First-principles data

At the harmonic transition-state theory on rev-vdW-DF2 level, the surface reaction N2O_ads → NO_ads + N_ads on single-crystal Ir(111) (remark: this method missed its lab check on barriers) shows a log10 of the forward rate constant in s⁻¹ (200 °C) of 9.9, a log10 of the forward rate constant in s⁻¹ (300 °C) of 10.4, a log10 of the forward rate constant in s⁻¹ (400 °C) of 10.8, a log10 of the backward rate constant in s⁻¹ (300 °C, per site at unit coverages) of -1.1 and a log10 of the reaction probability per collision from the gas (300 °C) of -1.0.
At the B3LYP-D4/C-PCM level, the third intermediate in the aqueous cleavage of the Si-N bond of Si(NHSiH3)2F-NHSiH3 (a cluster model of silicon nitride) by water (helped by ethylenediamine) (3 further explicit waters, etchant at 1 mol/L, associative path; at this point: adduct) shows a Si-N distance (bond to the leaving group) of 2.037 Å, a Si-O distance (new bond) of 1.670 Å and an angle between the new bond and the bond to the leaving group of 87 degrees.
According to PBE0-D3(BJ), the gas-phase reaction V(CF3)4 → V(CF3)3 + CF3 (remark: the functionals disagree widely; a species has a lower, rearranged form) has a bond dissociation enthalpy at 298 K of 188.0 kJ/mol and a reaction entropy at 298 K and 1 bar of 236 J/(mol K).
At the DD-RSH-CAM level, the point defect Ti_i in zinc-blende GaP (remark: a lower state may be missing; less sure for a partly filled d or f shell; this method missed its lab check) shows a transition level above valence band (+2/+1) of 0.87 eV, a transition level below conduction band (+2/+1) of 1.44 eV, a transition level above valence band (+1/0) of 2.17 eV and a transition level below conduction band (+1/0) of 0.14 eV.
According to r2SCAN ΔSCF on r2SCAN+rVV10 geometries, a C atom (bonded to H, C and S, and to Si of the surface; one of 2 alike) of intact adsorbed thiophene on CoSi2(111) without adsorbates, its outer trilayer consisting of one Co plane between two Si planes (adsorbate coverage of 0.91 per nm²) (remark: its lab check passed, but had no case like this) has a core-level C 1s binding energy (from the Fermi level, calibrated to one measured line) of 284.50 eV.
According to r2SCAN+rVV10, the reaction Si-H + H2 → Si-H + H2 of one molecule with one Si-H bond in hydrogenated amorphous silicon nitride (SiN:H) with 20% H (modelled as Si44N62H26) (at one 1.49 Å bond picked for a low transition state, with the attacked Si bonded to 1 H and 3 N, and the leaving H to 1 Si) (remark: the glass is a bond-switching model; other bonds change too) has a zero-point correction to the transition-state energy (relative to the free gas and the empty glass) of 0.11 eV.
According to DFT (r2SCAN), an O atom (bonded to 2 Ga and 1 Zn at 1.83 to 1.94 Å) (the higher in coupling of 2 such) in amorphous In-Ga-Zn-O (In:Ga:Zn = 3:1:2) (non-defective cell, melt-quench realization 4) (remark: such values missed their lab check; a learned potential made the glass) has a quadrupole coupling C_Q of ¹⁷O of 5.62 MHz and a field-gradient asymmetry η of 0.34.
At the LAK + Landauer transport level, C interstitial at the asymmetric Σ23 (5 -14 3)/(-5 -13 6) grain boundary in bcc Mo (40.5° misorientation) (site ranked 43 of 82 by stability with a machine-learned interatomic potential (1 = most stable), 0.66 solute atoms/nm²) (remark: the same calculation in r2SCAN missed its lab check on pure metals' clean boundaries) shows a specific resistance added to the clean boundary's of 0.023 fΩ m², a specific resistance of 0.998 fΩ m², a mean electron reflection probability (incident from the (5 -14 3) grain) of 54.3 %, a mean electron reflection probability (incident from the (-5 -13 6) grain) of 53.5 % and a Landauer conductance per area of 0.5401 ×10¹⁵ S/m².